orthorhombic RuCo5Cu2 [Immm]; vdW-DF2; density of states within about 0.4 eV of the Fermi level: 1.409 states/eV per atom; spin polarisation near the Fermi level: -42.96 %; largest spin moment on one atom: 1.413 μB
HfTa2NbC4 [Pmm2], Sn substituting for Ta (site 2 of 2), 1 in 8; MACE-MPA-0 (machine-learned potential); substitution energy: 5.47 eV
monoclinic SrYAuSe3 [P21/m]; HSE06; theoretical band gap: 1.17 eV
(110) tetragonal Fe3Co3Pt2Ni2 surface [P4mm], film 5.9 angstroms in thickness; SevenNet-l3i5 (machine-learned potential); surface energy: 2.69 J/m2
(111) cubic DyAl3 surface [Pm-3m], film 9.7 angstroms in thickness; PBEsol; surface energy: 1.46 J/m2
D022 TiAl3 [I4/mmm], Pd substituting for Al (site 2 of 2), 1 in 27; r2SCAN; density of states within about 0.4 eV of the Fermi level: 0.505 states/eV per atom
monoclinic In6Al3GaP4As6 [Pm]; MACE-MPA-0 (machine-learned potential); bulk modulus: 64 GPa
(010) orthorhombic ZrMoGe surface [Pnma], film 7.1 angstroms in thickness; PET-MAD-S 1.6 (machine-learned potential); surface energy: 2.37 J/m2
tetragonal Zr5TaZn4 [P4/mmm], neutral missing zinc atom (next to 1 Ta, 5 Zn and 8 Zr), 40-atom simulation cell; r2SCAN+D3(BJ)-ATM; density of states within about 0.4 eV of the Fermi level: 0.751 states/eV per atom
(100) tetragonal BaMgBiH surface [P4/nmm], film 7.1 angstroms in thickness; PBEsol; ionization potential: 3.48 eV
rhombohedral Sr2SeBr2 [R-3m], two-dimensional crystal, 2-layer-thick film; rVV10; ionization potential: 6.74 eV
tetragonal ReSTe [I-4m2], hafnium incorporated on the rhenium sublattice, site fraction 1/8; HSE06; theoretical gap between filled and empty levels: 0.000 eV